Mo3 Ni1 Pt2 Si3 [P3m1]; HSE06 (remark: without LO-TO splitting); maximum zone-center phonon frequency (no LO-TO splitting): 376 cm⁻¹
Ni1 Pt6 Ru1 [P4/mmm], lattice parameters set to RuIr6Ni values; HSE06 (remark: doubtful); largest local spin magnetic moment μ_spin: 2.245 μ_B
Ti3MoCo2 [P-3m1], on the lattice of Ti3MoRh2; r²SCAN (remark: doubtful); calculated bandgap energy: 0.00 eV
C8H8N2O2 [C2/c], under 1.5 GPa; BLYP+D3(BJ); electron effective mass: 1.90 m_e